| Crystal | Symmetry | Theory | Result |
|---|---|---|---|
| Mg₂InTaO₆ | R3 | r²SCAN | first-neighbor distance r(Ta–O) 1.94 Å; first-neighbor distance r(Mg–O) 2.01 Å; first-neighbor distance r(In–O) 2.09 Å |
| KLiCuBr₄ | P1̄ | r2SCAN+rVV10 shifted to the HSE06 gap | principal refractive index at 589 nm (axis inclined 51° to c) 1.94; n (λ = 589 nm, E at 43° to a) 2.20; principal refractive index at 589 nm (axis inclined 45° to c) 2.86 |
| AgB2O4 | I-42d | r²SCAN | bulk modulus divided by modulus of rigidity 1.85; longitudinal elastic wave velocity (v_l) 7.93 km/s; S-wave velocity V_S 4.44 km/s; average sound speed v_avg 4.95 km/s; Debye temperature 687 K; minimal lattice thermal conductivity (k_min) 2.0 W/mK |
| CoNi2Pt | I4/mmm | r²SCAN | net magnetization 1.0 μB/atom |
| ordered CsGa₀.₅Al₀.₅Se₂ | C2 | r2SCAN+rVV10 | E_hull 14 meV/atom; energy of cohesion 3.66 eV per atom; calculated density 4.23 g/cm^3 |
| ordered Ba₀.₂Ca₀.₈Se | C2/m | r2SCAN+rVV10 shifted to the HSE06 gap | RI (long-wavelength limit) 2.25; high-frequency dielectric constant 5.04; index of refraction at 589 nm 2.36; Δn(λ → ∞) 0.006; double refraction for 589 nm light 0.008; Abbe number 14 |
| CoRuP4 | P2/m | r²SCAN | intensity reflection coefficient at 450 nm 45 %; intensity reflection coefficient at 550 nm 43 %; intensity reflection coefficient at 633 nm 43 %; intensity reflection coefficient at 650 nm 43 % |
| C24H22N2O22V2 | P-1 | r2SCAN+rVV10 | average volume of nitrogen atoms by Bader partitioning 11.4 Å3; average volume of hydrogen atoms by Bader partitioning 3.5 Å3; average volume of vanadium atoms by Bader partitioning 7.9 Å3; average volume of carbon atoms by Bader partitioning 8.3 Å3; average volume of oxygen atoms by Bader partitioning 16.3 Å3 |
| WPt₁₂Cu₃ | P4/mmm | r²SCAN | cell volume per atom 15 Å3/atom |
| CaPdAuSn | F4̄3m | r²SCAN | Pd 4d PDOS per atom integrated over occupied states 9.6; palladium 4d band centre (filled states only, Fermi level at zero) -2.69 eV; Au 5d PDOS per atom integrated over occupied states 9.7; gold 5d band centre (filled states only, Fermi level at zero) -4.89 eV; Sn 5s PDOS per atom integrated over occupied states 1.6; tin 5s band centre (filled states only, Fermi level at zero) -7.51 eV |
| Ba₃MnN₃ | P6₃/m | r²SCAN | bulk modulus K 40 GPa |
| LiZnInCl₆ | P3̄1c | r²SCAN | Zn 3d PDOS per atom integrated over occupied states 10; centroid of the occupied Zn 3d PDOS (E_VBM = 0) -4.79 eV; In 5s PDOS per atom integrated over occupied states 0.8; centroid of the occupied In 5s PDOS (E_VBM = 0) -6.04 eV; In 5p PDOS per atom integrated over occupied states 1.4; Cl 3p PDOS per atom integrated over occupied states 5.5 |